At the DFT (PBEsol) level, the (11-20) surface of HfMoN2 (P-6m2) (5.9 Å film) shows an E<sub>surf</sub> of 1.88 J m-2.
According to WC, the (100) surface of D023-ZrGa3 (I4/mmm) (6.0 Å film) (remark: doubtful: it includes the strain energy of another functional's geometry) has an E<sub>surf</sub> of 1.49 J m-2.
According to PET-OMat-S (machine-learned potential), the (10-10) surface of VMoN2 (P63/mmc) (7.3 Å film) has an E<sub>surf</sub> of 2.30 J m-2.
According to DFT-LDA, the intermetallic CoGa<sub>3</sub> (100) surface (P4<sub>2</sub>/mnm) (15.7 Å thin film) (remark: doubtful: it includes the strain energy of another functional's geometry) has an E<sub>surf</sub> of 1.84 J m-2.